Within transition-state theory on rev-vdW-DF2//r2SCAN+rVV10, the reaction [C5H4N]* + Ru(tmm)(CO)3 → [C5H4N]Ru(tmm)(CO)2* + CO (Ru(tmm)(CO)3 = tricarbonyl(trimethylenemethane)ruthenium) at a full inhibitor layer of pyridine (bound by pyridine → C5H4N* + ½ H2; 4.2 per nm²), less one molecule per cell, on bare Pt(111) (1.67 nm² cell, gas at 10 Pa) (remark: not checked against measurements; from a constrained structure, not a true saddle; with estimated vibrations) is found to have a log k (base 10, k in s⁻¹) for the surface reaction from the adsorbed state at 250 °C of -24.6.